Calculated properties

ZnCd3Mg2S6 (space group P3m1), Cd-site Ag (Ag_Cd) (site 1 of 3), 1-in-12 replacement by PET-OMat-S (machine-learned potential) → substitutional energy 1.5 eV
RuTi5 (space group P4/mmm), (110) slab, 6.4 Å thick film by r2SCAN → electron work function 4.2 eV